Calculated properties

| Crystal | Symmetry | Case | Functional | Average distance from each atom to its closest neighbor [Å] | Distance between the top and bottom atomic planes of the slab [Å] | Minimum nearest-neighbour distance [Å] |
|---|---|---|---|---|---|---|
| tetragonal HfZr₃NbN₅ | I4mm | (110) slab, film 9.0 angstroms in thickness | DFT (r2SCAN) | 2.183 | 7.260 | 2.097 |
| TiZn3 | P63/mmc | (0001) surface, 4.3 Å film | DFT (r2SCAN) | 2.593 | 2.601 | 2.593 |
| NbW2Mo | F-43m | (110) surface, 11.2 Å film | DFT (r2SCAN) | 2.705 | 9.074 | 2.650 |
| TaW2 | C2/m | (001) surface, 6.1 Å film | DFT (r2SCAN) | 2.690 | 4.776 | 2.686 |
| tetragonal CuAl₈ | I4/mmm | (110) slab, film 11.9 angstroms in thickness | DFT (r2SCAN) | 2.737 | 9.910 | 2.719 |
| Ba8AuIn2 | C2/m | (001) surface, 7.6 Å film | DFT (r2SCAN) | 3.352 | 6.064 | 3.096 |
| hexagonal CaY₂Cu₆ | P6/mmm | (10-10) slab, film 12.5 angstroms in thickness | DFT (r2SCAN) | 2.591 | 10.50 | 2.390 |
| tetragonal TaRuCo₂ | I4/mmm | (100) slab, film 9.2 angstroms in thickness | DFT (PBEsol) | 2.518 | 7.350 | 2.477 |